Calculated properties

Q: What does GW (G0W0 from PBE) give for ordered In0.5GaAl0.5O3 [R3] (biaxially strained by +1% in the (0001) plane)?
A: The calculated minimum direct energy gap is 3.951 eV.

Task: estimate the GW (G0W0 from PBE) result for SnNCl [P3m1] (uniaxially strained by -3% along [1-100]).
Answer: calculated minimum direct energy gap 1.848 eV

Q: What does vdW-DF-cx give for LiBiSe2 [R-3m]?
A: The calculated minimum direct energy gap is 0.998 eV.

Q: What does GW (G0W0 from PBE) give for rutile TiO2 [P42/mnm]?
A: The calculated minimum direct energy gap is 3.183 eV.
Measurements on TiO2 (P42/mnm) find a smallest direct gap of 3.2 eV (rutile).